Simulation summary

- TiGe2 [Fddd], cleavage on the (001) plane, C54 structure, axes b < a < c, cut between atomic planes 2.19 Å apart, with Ti and Ge outermost on both sides: r2SCAN+rVV10 on r2SCAN geometries (remark: not checked against measurements) unrelaxed work of separation (both surfaces combined) 3.94 J m-2, maximum traction under rigid separation (estimated at the r2SCAN peak-traction opening) 28.9 GPa
- LiF [Fm-3m], cleavage on the (211) plane, cut between atomic planes 0.81 Å apart, with Li and F outermost on both sides: r2SCAN (remark: not checked against measurements) unrelaxed work of separation (both surfaces combined) 4.14 J m-2, maximum traction under rigid separation 21.6 GPa, critical opening δc at peak cohesive stress 0.6 angstrom, unrelaxed work of separation per bond broken 0.63 eV
- C [P63/mmc], cleavage on the (11-20) plane, graphitic structure, cut between atomic planes 1.23 Å apart: optB88-vdW on rescaled r2SCAN+rVV10 geometries (remark: not checked against measurements) unrelaxed work of separation (both surfaces combined) 12.08 J m-2, ideal cleavage strength (rigid separation, estimated at the r2SCAN+rVV10 peak-stress opening) 109.1 GPa
- TiSi₂ [Fddd, no. 70], brittle cleavage parallel to the (111) crystallographic plane, C54-type structure, setting with b < a < c, cleavage between layers 0.93 Å apart, Si termination on both faces: r2SCAN (remark: not checked against measurements; r2SCAN probably overstates the clean faces' magnetism) unrelaxed work of separation (both surfaces combined) 4.38 J m-2, maximum traction under rigid separation 29.1 GPa, critical opening δc at peak cohesive stress 0.6 angstrom, unrelaxed work of separation per bond broken 0.56 eV
- Bi₂O₂Se [I4/mmm, no. 139], brittle cleavage parallel to the (001) crystallographic plane, anti-ThCr2Si2-type structure, cut between atomic planes 1.81 Å apart, with Se outermost on one side and Bi on the other: PBEsol on rescaled r2SCAN geometries (remark: not checked against measurements; may depend on the slab's thickness) unrelaxed work of separation (both surfaces combined) 3.05 J m-2